Simulation summary

According to HSE06, tetragonal YScGa2N4 (P4mm, tetragonal) has a theoretical density of 5.973 g cm⁻³, a mean NN distance of 2.020 Å, an a-axis length of 3.272 Å, a c-axis length of 8.554 Å and a ⟨d_NN⟩ (Ga site, 6-fold coordination) of 2.212 Å.
According to PET-OMAD-S (machine-learned potential), tetragonal ordered InP0.5As0.25Sb0.25 (P-4m2, tetragonal) has a ΔH_f of -0.1 eV per atom.
At the PBEsol level, tetragonal RbNaS (P4/nmm, tetragonal) (uniaxially strained by +1% along [001], zero transverse strain) shows an energy relative to the unstrained structure of 0.163 meV/atom and a σ_uniaxial (tensile > 0) of 0.362 GPa.
At the optB88-vdW level, trigonal SrMg2S3 (P-3m1, trigonal) shows a hole eff. mass (directional harmonic avg.) of 0.494 m_e.
At the HSE06 level, NaIO3 (Pmn21) shows a calculated band gap E_g of 3.2 eV.
According to HSE06, orthorhombic Ta3V (Cmcm, orthorhombic) (remark: doubtful: it includes the strain energy of another functional's geometry) has a ΔH_f of 0.0 eV per atom.
According to M11-L, rhombohedral Hf3SSe5 (R3, rhombohedral) has a hole eff. mass (directional harmonic avg.) of 0.356 m_e.
According to PBEsol, cubic Fr2AgGaF6 (Fm-3m, cubic) has a bulk modulus of 49 GPa.
According to r2SCAN+rVV10, trigonal WZrS2Se2 (P3m1, trigonal) has a mean atomic volume of 22 Å3/atom.
At the r2SCAN+rVV10+SOC level, trigonal Pb2MnI6 (P-31m, trigonal) shows a largest on-site spin moment of 4.483 μ_B and a magnitude of the largest atomic orbital magnetic moment of 0.016 μ_B.
According to PBEsol, NaRhTe2 (P-3m1) (remark: without LO-TO splitting) has a highest Γ-point phonon frequency of 206 cm⁻¹.
At the MS2 level, wurtzite GaAs (P63mc) (-1% biaxial strain in the (11-20) plane) shows a calculated band gap E_g of 0.9 eV. Experimentally, unstrained GaAs (phase not stated) has a band gap of 1.42 eV (300 K, from Varshni fit).
According to AM05, rhombohedral CaMgSe2 (R-3m, rhombohedral) has a calculated band gap E_g of 2.6 eV.
At the HSE06 level, hexagonal LaCd5 (P6/mmm, hexagonal) shows a calculated band gap E_g of 0.0 eV.
At the r2SCAN+SOC level, Ru2CuPtO8 (Immm) (-0.5% biaxial strain in the (100) plane) shows a density of states within about 0.4 eV of the Fermi energy of 0.586 states/eV per atom, an energy relative to the unstrained structure of 0.579 meV/atom and a mean in-plane normal stress in the tension-positive convention of -1.662 GPa.
According to PET-OMat-S (machine-learned potential), YScCS (R3m) has a mean atomic volume of 17 Å3/atom.
According to LDA, monoclinic Ba3Rh6ZnCd2 (C2/m, monoclinic) has a density of states within about 0.4 eV of the Fermi energy of 0.836 states/eV per atom.
At the PET-OMat-S (machine-learned potential) level, rhombohedral Ba2PdGe (R3m, rhombohedral) (remark: without LO-TO splitting) shows a highest Γ-point phonon frequency of 157 cm⁻¹.
At the r2SCAN level, monoclinic ordered In0.5Ga0.5Y2As3 (Cm, monoclinic) (remark: doubtful) shows a ΔH_f of -1.0 eV per atom.
According to mBEEF, AlB2-type ScB2 (P6/mmm) has a calculated band gap E_g of 0.0 eV. Experimentally, it has a band gap of 0 eV (a metal, no gap).
According to r2SCAN, trigonal LiRhTe2 (P-3m1, trigonal) has a ΔH_f of -0.7 eV per atom.
At the LC-ωPBE+SOC level, orthorhombic K2PdCl3Br (Amm2, orthorhombic) shows a calculated band gap E_g of 8.3 eV.
At the PET-OMAD-S (machine-learned potential) level, rhombohedral Sc3InYN5 (R3m, rhombohedral) shows a mean atomic volume of 12 Å3/atom.
According to B3PW91, tetragonal Al6P5As (P-4m2, tetragonal) has a calculated band gap E_g of 2.6 eV.
According to r2SCAN+D3(BJ), Zr3TiO (Pm-3m) has a density of states within about 0.2 eV of the Fermi energy of 0.803 states/eV per atom, a direction-averaged Drude plasma frequency of 4.374 eV and a (ρλ)_avg over directions of 10.71 10⁻¹⁶ Ω m².
According to vdW-DF2, orthorhombic Be3ZnSe4 (Amm2, orthorhombic) has a ΔH_f of -0.8 eV per atom.
According to PET-OMat-S (machine-learned potential), In6P2AsSb3 (P3m1) has a bulk modulus of 42 GPa.
At the PBEsol level, Ti6Al3C2N (Cm) shows a mean atomic volume of 13 Å3/atom.
According to r2SCAN, monoclinic V8Ni3Pd (C2/m, monoclinic) has a mean atomic volume of 13 Å3/atom.
According to r2SCAN, hexagonal CsVCl3 (remark: not the ground state) has a lowest q = 0 optical phonon frequency ν_opt (minus sign if imaginary) of 35.05 cm⁻¹.
According to r2SCAN, tetragonal ScCdPt2In2 (P-4m2, tetragonal) has a theoretical density of 9.847 g cm⁻³, a mean NN distance of 2.761 Å, an a-axis length of 4.532 Å, a c-axis length of 6.381 Å and a ⟨d_NN⟩ (Sc site, 4-fold coordination) of 2.742 Å.
At the HSEsol level, tetragonal Ta2Ru (I4/mcm, tetragonal) shows a density of states within about 0.2 eV of the Fermi energy of 0.670 states/eV per atom.